With RPBE, we obtain for In diffusion along the Σ5 (310)[001] symmetric tilt grain boundary in fcc Rh (remark: the same calculation in r2SCAN missed its lab check) an Em of the In–vacancy complex on Rh sites, ∥ [001] of 1.48 eV and an Em of the In–vacancy complex on Rh sites, ∥ [1-30] of 1.41 eV.